DFT results

r²SCAN gives the Co1 Nb1 P1 (10-10) surface (P-62m) (5.2 Å thick film) an average distance from each atom to its closest neighbor of 2.354 Å, a height difference between the highest and lowest nuclei in the film of 4.023 Å and a closest atom–atom distance of 2.281 Å.
r²SCAN predicts that the Cu1 Mn1 Zr2 (110) surface (P4/mmm) (6.8 Å thick film) has an average distance from each atom to its closest neighbor of 2.673 Å, a height difference between the highest and lowest nuclei in the film of 4.593 Å and a closest atom–atom distance of 2.549 Å.
r²SCAN predicts that the La1 Pd2 Sb2 (100) surface (P4/nmm) (7.0 Å thick film) has an average distance from each atom to its closest neighbor of 2.757 Å, a height difference between the highest and lowest nuclei in the film of 5.361 Å and a closest atom–atom distance of 2.549 Å.
r²SCAN gives the (001) surface of Zr2TaGe6 (C222) (20.8 Å film) an average distance from each atom to its closest neighbor of 2.720 Å, a height difference between the highest and lowest nuclei in the film of 18.61 Å and a closest atom–atom distance of 2.688 Å.
r²SCAN gives the (001) surface of Y2AgSe (Cmcm) (4.1 Å film) an average distance from each atom to its closest neighbor of 2.839 Å, a height difference between the highest and lowest nuclei in the film of 2.547 Å and a closest atom–atom distance of 2.772 Å.
r²SCAN gives the Ir3 Ni7 (100) surface (C2/m) (12.6 Å thick film) an average distance from each atom to its closest neighbor of 2.464 Å, a height difference between the highest and lowest nuclei in the film of 11.17 Å and a closest atom–atom distance of 2.396 Å.
r²SCAN gives the As2 Ir1 Sc6 (10-10) surface (P-62m) (19.0 Å thick film) an average distance from each atom to its closest neighbor of 2.758 Å, a height difference between the highest and lowest nuclei in the film of 17.42 Å and a closest atom–atom distance of 2.603 Å.
GGA-PBEsol gives the (110) surface of CrIr5 (Amm2) (3.4 Å film) an average distance from each atom to its closest neighbor of 2.485 Å, a height difference between the highest and lowest nuclei in the film of 2.147 Å and a closest atom–atom distance of 2.306 Å.
r2SCAN+D3(BJ) predicts that a sheet of TaWS3Te (Cm) (1 layer) has an average distance from each atom to its closest neighbor of 2.473 Å, a thickness d from the bottommost to the topmost atom of 3.606 Å, an a of 3.232 Å and a cell length b of 5.809 Å.
r²SCAN gives the N3 Ta2 W1 (11-20) surface (P-6m2) (8.7 Å thick film) an average distance from each atom to its closest neighbor of 2.125 Å, a height difference between the highest and lowest nuclei in the film of 7.165 Å and a closest atom–atom distance of 2.032 Å.
r²SCAN predicts that the ordered In0.4Al0.6P (11-20) surface (R3m) (8.0 Å thick film) has an average distance from each atom to its closest neighbor of 2.386 Å, a height difference between the highest and lowest nuclei in the film of 6.874 Å and a closest atom–atom distance of 2.307 Å.
r²SCAN predicts that the Ga2 Ir3 La3 (010) surface (Cmcm) (11.8 Å thick film) has an average distance from each atom to its closest neighbor of 2.695 Å, a height difference between the highest and lowest nuclei in the film of 9.983 Å and a closest atom–atom distance of 2.474 Å.